crystal, space group, method, remark, ΔE_f [eV atom⁻¹], observed
Pd6AuSb2, C2/m, r2SCAN, -, -0.32, -
BiTeS, "C2/m, #12", BLYP, doubtful: it includes the strain energy of another functional's geometry, -0.13, -
InPd2SbBi, "C2/m, #12", r²SCAN+SOC, doubtful: it includes the strain energy of another functional's geometry, -0.33, -
CuPd4O8, "R3m, #160", r2SCAN, -, -0.38, -
Hf6CoIn2, "P-62m, #189", BEEF-vdW, -, -0.18, -
La3Pt3InSn2, Amm2, MACE-MPA-0 (machine-learned potential), -, -1.06, -
CaPbSn2O6, Amm2, r2SCAN, -, -1.95, -
CoPd5HfGe4, "Amm2, #38", r2SCAN, -, -0.45, -
CaBi2O4, "C2/m, #12", WC, doubtful: it includes the strain energy of another functional's geometry, -1.74, -
eta-TiNi3, "P63/mmc, #194", LDA, doubtful: it includes the strain energy of another functional's geometry, -0.53, formation enthalpy -138.8 kJ/mol (298 K)
GaSi2GeC3N, "Pm, #6", PBEsol, -, -0.21, -
Cs2Mg2Zn6As3P3, C2, LDA, doubtful: it includes the strain energy of another functional's geometry, -0.39, -
CaMgLa2, "P4/mmm, #123", r2SCAN, -, -0.02, -
SnPo, "F-43m, #216", rVV10, doubtful: it includes the strain energy of another functional's geometry, 0.09, -
In3Al2GaN5As, "Cm, #8", PET-OMat-S (machine-learned potential), -, -0.24, -
LaY5AsP5, "P1, #1", PET-MAD-S 1.6 (machine-learned potential), -, -1.85, -
CuHg2GaS4, "I-4, #82", BEEF-vdW, -, -0.35, -
Mg2ZnS2Se, "Cmc21, #36", r2SCAN, -, -1.38, -
Sc3PtGa5, P-62m, PBEsol, -, -0.84, -
V5Ga2Si, "I4/mcm, #140", HSE06, -, -0.37, -
Na3Sr3As2Sb, "P-62m, #189", r2SCAN, -, -1.05, -
La2Ag4AlCdIn2, "P4mm, #99", r2SCAN, -, -0.33, -
Ir3CuZn4, "I4/mmm, #139", r²SCAN+SOC, doubtful: it includes the strain energy of another functional's geometry, -0.19, -
LiRuO3, "R3c, #161", MS-PBEl, doubtful: it includes the strain energy of another functional's geometry, -1.19, -